First-principles data

As measured, undoped ZrS (NaCl type, Fm-3m) has a band gap of 0 eV (a metal, no gap). evGW0@r2SCAN gives Hf at the Zr position in ZrS (I4$_1$md) (1 in 18) a theoretical largest energy gap near the Fermi level of 0.226 eV and a theoretical occupied-unoccupied gap of 0.226 eV.